Computed values

According to r2SCAN, a Ga vacancy near the amorphous Al2O3/amorphous InGaZnO4 interface (a-InGaZnO4 side of interface 1, d = 0.4 Å) (remark: one site in one model; the glass itself may hold the carrier; includes a wider rearrangement of the stack; the same calculation in HSE06 missed its lab check) has a (+1/-1) charge transition level above the VBM of amorphous InGaZnO4 of 1.09 eV, a (+1/-3) charge transition level above the VBM of amorphous InGaZnO4 of 1.06 eV and a (-1/-3) charge transition level above the VBM of amorphous InGaZnO4 of 1.02 eV.
According to r2SCAN, O vacancy with added H near the amorphous SiO2/amorphous InGaZnO4 interface (a-InGaZnO4 side of interface 1, d = 1.3 Å) (remark: one site in one model; one charge is only metastable; the glass itself may hold the carrier; the passivant doesn't stay bonded at the defect; includes a wider rearrangement of the stack; the same calculation in HSE06 missed its lab check) has a (+3/+1) charge transition level above the VBM of amorphous InGaZnO4 of 1.76 eV.